Crystal	Space group	System	Method	Remark	Result
MoCl5 + SiHCl3 → Mo(SiCl3)Cl4 + HCl (silylation, gas phase)	-	-	ωB97M-V//ωB97X-D3(BJ)	not checked against measurements	heat of reaction ΔH at 298 K 37.1 kJ mol⁻¹; Gibbs free energy of reaction at 100 °C and 1 bar 47.7 kJ mol⁻¹; Gibbs free energy of reaction at 200 °C and 1 bar 51.0 kJ mol⁻¹; Gibbs free energy of reaction at 300 °C and 1 bar 54.2 kJ mol⁻¹; Gibbs free energy of reaction at 400 °C and 1 bar 57.4 kJ mol⁻¹
pristine W(110) compared with an amorphous Si3N4 surface carrying 4.3 NH2 and 4.3 NH groups per nm²	-	initial uptake of dicarbonyl(methylcyclopentadienyl)(nitrosyl)molybdenum after the inhibitor aniline (100 Pa; a layer with a one-molecule gap in each cell wherever it stays), precursor supplied at 10 Pa	transition-state theory on r2SCAN+rVV10 (no better than guessing on published processes)	this method missed its lab check on sticking probabilities; first steps on ideal surfaces, not a film's selectivity; one patch of a glass that a learned potential made; the slab has a lower form; this approach missed its lab check on selectivity; uptake on W(110) may be too high	log10(R_W(110)/R_Si3N4) for uptake at 150 °C 11.4; log10(R_W(110)/R_Si3N4) for uptake at 250 °C 10.3; log10(R_W(110)/R_Si3N4) for uptake at 350 °C 9.5
MoO2Br2* + B* → MoO2Br* + BBr* on Mo(111)	-	-	harmonic transition-state theory on optB88-vdW//rev-vdW-DF2	the same calculation in rev-vdW-DF2 missed its lab check on barriers; only an estimate, as no saddle converged; a reactant or product has no intact minimum	log₁₀(k1/s⁻¹), forward step, per site with θ = 1 for each adsorbed reactant, T = 200 °C 3.0; log₁₀(k1/s⁻¹), forward step, per site with θ = 1 for each adsorbed reactant, T = 300 °C 4.6; log₁₀(k1/s⁻¹), forward step, per site with θ = 1 for each adsorbed reactant, T = 400 °C 5.7
clean amorphous InGaZnO4	-	N atom (bonded to H and 2 C, and to Zn of the surface; donating an H bond to O) of intact adsorbed HNMe2, surface concentration Γ = 0.86 nm⁻²	r2SCAN ΔSCF on r2SCAN+rVV10 geometries	not checked against measurements; one small patch, and a learned potential made the glass	core-level N 1s binding-energy shift (relative to N bonded to H and 2 C in gaseous HNMe2) 1.25 eV; initial-state part of the N 1s shift (relative to N bonded to H and 2 C in gaseous HNMe2) 2.96 eV; final-state (screening) part of the N 1s shift (relative to N bonded to H and 2 C in gaseous HNMe2) -1.71 eV
OSG network (SiCOH) of composition Si30C10O55H30 with a third as many CH3 groups as silicon atoms	-	one CO molecule, lowest-energy solute site in one amorphous cell, centred 2.81 Å from the nearest atom of the solute-free host, minimum solute–host separation r(C–H) = 2.87 Å	r2SCAN+rVV10	not checked against measurements; the glass is a bond-switching model	ΔE_sol (free gas → dissolved state, negative if exothermic) -0.26 eV; ZPE correction to E_sol 0.02 eV
cleavage of the Si-N bond in SiH(NH2)2-NHSiH3 (a model cluster for hydrogen-rich silicon nitride or polysilazane) by aqueous HF	-	associative pathway, 3 additional explicit waters, etchant concentration 1 mol/L	LC-ωPBE-D3(BJ)/SMD//B3LYP-D4	this method missed its lab check	G(reactant complex) − G(separated reactants) at 25 °C 3.6 kJ mol⁻¹; Gibbs free energy of the first transition state (Si-F bond formation) relative to the separated reactants at 25 °C 12.2 kJ mol⁻¹; ΔG(INT1, adduct) at 25 °C relative to separated reactants -49.6 kJ mol⁻¹; relative free energy at 25 °C of the adduct formed as the second intermediate, with the sum of the isolated reactants set to zero -4.7 kJ mol⁻¹; Gibbs free energy of TS3 (Si–O bond formation with H transfer) relative to the separated reactants at 25 °C 12.4 kJ mol⁻¹; free energy of adduct intermediate IM3 with respect to the isolated reactants at 25 °C -67.1 kJ mol⁻¹
alpha-Al2O3	R-3c	interstitial Mn	DD-RSH-CAM	a lower state may be missing; less sure for a partly filled d or f shell; the host's gap may be too wide; this method missed its lab check	transition level (4+/3+) above Ev 2.03 eV; transition level (4+/3+) below Ec 7.95 eV; triple donor level (3+/2+) above Ev 2.97 eV; triple donor level (3+/2+) below Ec 7.01 eV; double donor level (2+/+) above Ev 7.03 eV; double donor level (2+/+) below Ec 2.95 eV
P at the Σ9 (221)[1-10] symmetric tilt grain boundary in fcc Ir	-	interstitial, 4.51 solute atoms per nm²	r2SCAN + Landauer transport	this method missed its lab check on pure metals' clean boundaries; may not be converged	added area-specific resistance vs. the undoped boundary 0.061 fΩ m²; resistance–area product (RA) 0.695 fΩ m²; mean electron reflectivity 57.6 %; Landauer G/A 0.8287 ×10¹⁵ S/m²
an isolated pair of neutral Be and Kr atoms	-	lowest electronic state found, classical scattering by the repulsive part of the potential, by centre-of-mass energy	scalar-relativistic CCSD(T)	not checked against measurements	σm at 100 eV 2.37 Å²; σm at 300 eV 1.17 Å²; σm at 1000 eV 0.495 Å²; σm at 3000 eV 0.187 Å²
polar orthorhombic (Pca21) Hf0.5Zr0.5O2 with Ba on 3.12% of the cation sites and compensating vacancies on 1.56% of the O sites	-	(001) film at 0% biaxial strain, one quasi-random Zr16Hf15BaO63 cell	r2SCAN+rVV10	not checked against measurements	⟨ε^S⟩, static relative permittivity 23.3; out-of-plane static dielectric constant at fixed strain 24.9; ε∞ (mean) 4.88; long-axis (a) static dielectric constant, strain-clamped 20.6; static relative permittivity εr along the b axis at constant strain 24.4; clamped static relative permittivity along the polar axis c 24.9
amorphous multicomponent oxide with In, Ga and Zn cations in a mole ratio of 4:1:1	-	In atom (bonded to 6 O at 2.09 to 2.34 Å), defect-free quenched configuration #3	r2SCAN	such values missed their lab check, which had only other elements; a learned potential made the glass	¹¹⁵In quadrupole coupling C_Q (eQV_zz/h) -209 MHz; quadrupolar asymmetry 0.62
ZrSi2	Cmcm	antisite–interstitial pair (Zr_Si + Si_i), lowest-energy structure identified	RPBE + dilute-defect thermodynamics	not checked against measurements	E_f^eff (300 °C, stoichiometric) 5.98 eV; effective formation energy at 300 °C with 0.2 at.% excess Si 7.01 eV; effective formation energy at 300 °C with 0.2 at.% excess Zr 3.95 eV
the gas-phase ion-pair formation e⁻ + AlMe(OiPr) → AlMe⁺ + OiPr⁻ + e⁻	-	-	CCSD(T)//ωB97X-D3(BJ)	not checked against measurements	thermochemical threshold at 0 K 9.48 eV
non-crystalline Si3N4 with 4.3 surface NH2 and 4.3 surface NH per square nanometer	-	reaction pyrrole → NC4H4* + H* (by N-H scission, opening one of the surface's Si-N bonds), simulation cell cross-section 1.16 nm²	ωB97M-V//r2SCAN+rVV10	not checked against measurements; its edge-sharing tetrahedra may be unusually reactive; one patch of a glass that a learned potential made; the slab has a lower form	reaction energy with the products still adsorbed and the surface annealed, referenced to the separated reactants -0.73 eV
aqueous-phase Si–Cl scission of SiCl3-Cl by the HF2⁻ ion	-	associative pathway, 3 additional explicit waters, etchant concentration 1 mol/L	ωB97M-V/SMD//B3LYP-D4	this method missed its lab check	gas-phase ΔEel part of the activation Gibbs energy at 25 °C -57.8 kJ mol⁻¹; solvation part of ΔG_act (continuum model, T = 25 °C) 42.3 kJ mol⁻¹; zero-point component ΔE_ZPE of the Gibbs activation energy at 25 °C 7.6 kJ mol⁻¹; thermal enthalpy component of the free energy barrier at 25 °C 3.4 kJ mol⁻¹; ΔG‡ − ΔH‡ at 25 °C (entropic term, −TΔS‡) 46.1 kJ mol⁻¹
gas-phase dissociation Ru(CO)3(thf) → Ru(CO)2(thf) + CO	-	thf: tetrahydrofuran	ωB97M-V//ωB97X-D3(BJ)	not checked against measurements	0 K bond dissociation energy 1.46 eV
delta-Ga	-	structure optimized with r2SCAN	HSE06 + Boltzmann transport with a constant relaxation time	the same calculation in r2SCAN missed its lab check on Hall coefficients for a constant mean free path; the mean Hall coefficient's sign depends on the scattering that is assumed	ordinary RH at 295 K (H ∥ a, low-field limit, negative if electron-like) 0.291 ×10⁻¹⁰ m³/C; ordinary part of the weak-field Hall coefficient at 295 K for H//c (RH < 0 if electron-like) 1.81 ×10⁻¹⁰ m³/C; orientation-averaged normal Hall coefficient at 295 K (low field, negative for n-type conduction) 0.796 ×10⁻¹⁰ m³/C
elementary step SiCl2I2* + * → SiCl2I* + I* on tetragonal WSi2(112) with Si termination	-	-	RPBE//rev-vdW-DF2	an adsorbate has partly split	forward barrier Ea,fwd, referenced to the adsorbed reactant 0.03 eV
NH3* + O* → NH2* + OH* on Ru(0001)	-	-	rev-vdW-DF2	-	N-H bond length in the transition state (breaking bond) 2.07 Å; hydrogen-oxygen distance in the activated complex (bond being formed) 0.99 Å; rigid-slab imaginary frequency at the first-order saddle point, given as a positive number 85 1/cm; net Bader charge of the adsorbate at the transition state -0.81 e; zero-point vibrational energy correction to the forward reaction barrier -0.09 eV
HfZrO4	Pc	Cu on Hf's site, polar orthorhombic phase, Hf and Zr in alternate (001) planes, charge -2, spin 1/2, about C1 symmetry, nucleus: O with 2 Zr at 1.95 to 2.05 Å and 1 Cu at 2.21 Å, 2.21 Å from the atom with the most spin	r2SCAN on HSE06 geometries	the sign means little, as η is near 1	CQ(¹⁷O) 1.04 MHz
isolated system of one neutral arsenic atom and one neutral tellurium atom	-	lowest electronic state obtained, classical binary collision, repulsive part of the potential only, tellurium on arsenic at rest, incident energy in the lab frame	scalar-relativistic r2SCAN	not checked against measurements	nuclear stopping cross section per target atom at a projectile energy of 270 eV 615 eV Å²; nuclear stopping cross section per target atom at a projectile energy of 811 eV 1160 eV Å²; nuclear stopping cross section per target atom at a projectile energy of 2703 eV 2160 eV Å²; nuclear stopping cross section per target atom at a projectile energy of 8109 eV 3380 eV Å²
the gas-phase dissociative electron attachment e⁻ + BMeCl → BMe + Cl⁻	-	-	ωB97M-V//ωB97X-D3(BJ)	not checked against measurements	thermochemical threshold at 0 K 0.40 eV
diamond-cubic Ge	-	P–vacancy pair (E center) (P_{Ge}–Vac_{Ge}), at the measured lattice, charge -1, atom: P with 3 Ge at 2.38 Å, part of the defect	r2SCAN ΔSCF	such values missed their lab check, which had only other elements; the ground state's spin is unsure; one k-point can split like atoms by about 0.3 eV	P 2p core-level shift with respect to P_Ge in the +1 charge state -1.30 eV; initial-state component of the P 2p XPS chemical shift, referenced to phosphorus substituting for germanium in the +1 charge state -1.40 eV; final-state contribution to the P 2p core-level shift relative to P on the Ge site in charge state +1 0.10 eV
bare TiN(100)	-	reaction Mo(cht)(CO)3 → C10H7MoO3* + H* (by C-H scission, on the surface's metal atoms; Mo(cht)(CO)3 = tricarbonyl(cycloheptatriene)molybdenum) at a full inhibitor layer of butanethiol (bound by BuSH → C4H9S* + ½ H2; 5.6 per nm²), less one molecule per cell,, 1.78 nm² cell	r2SCAN+rVV10	not checked against measurements; from a constrained structure, not a true saddle; the inhibitors move aside, over an unknown barrier; the reference layer relaxed to a lower form	apparent barrier (transition state vs. separated reactants) 2.85 eV; energy barrier with respect to the adsorbed state 3.43 eV; ΔETS = ETS(with inhibitor) − ETS(without inhibitor), best site on each surface 3.56 eV
Cu	Fm-3m	decohesion at a (111) layer of indium atoms substituting for copper, indium sheet concentration 4.52/nm², equivalent to 1 in every 4 primitive planar cells, neutral supercell, split at an interlayer distance of 2.06 Å	r2SCAN	-	cleavage stress σ at an opening of 0.25 Å (unrelaxed) 15.4 GPa; cleavage stress σ at an opening of 0.45 Å (unrelaxed) 17.9 GPa; cleavage stress σ at an opening of 0.65 Å (unrelaxed) 16.9 GPa; cleavage stress σ at an opening of 0.9 Å (unrelaxed) 14.2 GPa; cleavage stress σ at an opening of 1.4 Å (unrelaxed) 8.53 GPa; cleavage stress σ at an opening of 2.2 Å (unrelaxed) 2.82 GPa
vacuum-separated HfO2 (100) slab containing 4 cation planes and constructed from the nonpolar orthorhombic structure (space group Pbcn)	-	indices in the a, b, c = 4.9, 5.7, 5.2 Å setting, adsorbate-free	r2SCAN+rVV10	not checked against measurements	CN_eff (cation layer 1 from the surface, two-face average) 4.7; CN_eff (cation layer 2 from the surface, two-face average) 5.9
gas-phase dissociative ionization e⁻ + MoCl2(NMe2) → MoCl(NMe2)⁺ + Cl + 2 e⁻	-	-	r2SCAN-D4//ωB97X-D3(BJ)	not checked against measurements	thermochemical threshold at 0 K 11.14 eV
Et2O adsorbed on α-cristobalite SiO2(101) with 4.9 single silanols per nm²	-	undissociated, 0.61 molecules/nm²	r2SCAN+rVV10	-	smallest H-acceptor separation among surface-donated O-H···O hydrogen bonds 1.67 Å; maximum change in C–O bond length upon adsorption 0.018 Å
aqueous reaction in which ethaneperoxoic acid oxidizes GeH3-H at its Ge–H bond	-	3 extra explicit waters, c(etchant) = 1 mol/L, oxidation in one step	r2SCAN-D4/SMD//B3LYP-D4	this method missed its lab check; the change with temperature is unreliable; B3LYP-D4 and ωB97M-V disagree, so the saddle may be misplaced; ωB97M-V's barriers for Ge and SiGe are far above those from measured etch rates	log10 of the per-bond transition state theory rate in s⁻¹ at 80 °C in 1 M etchant 1.2
F-atom loss on electron ionization of gaseous CF3COOH (products: CF2C(O)OH⁺ + F + 2 e⁻)	-	parent molecule: trifluoroacetic acid	CCSD(T)//ωB97X-D3(BJ)	-	thermochemical threshold at 0 K 13.97 eV
monoclinic ZrO2	P21/c	Pd on Zr's site, charge -2, atom: O with 3 Zr at 2.04 to 2.17 Å, 3.1 Å from the defect	r2SCAN ΔSCF	such values missed their lab check	O 1s XPS chemical shift vs. the equivalent site in the defect-free crystal -1.07 eV; O 1s core-level binding energy shift relative to the average over O sites in the perfect crystal -0.84 eV; initial-state term of ΔEB(O 1s) (defective minus perfect crystal, same site) -1.00 eV; core-hole screening component of the oxygen 1s XPS chemical shift vs. the same crystallographic site in the defect-free crystal -0.07 eV
the gas-phase ion-pair formation e⁻ + Se(SiMe3)F → SeF⁻ + SiMe3⁺ + e⁻	-	-	B2GP-PLYP-D3(BJ)//ωB97X-D3(BJ)	not checked against measurements	thermochemical threshold at 0 K 7.32 eV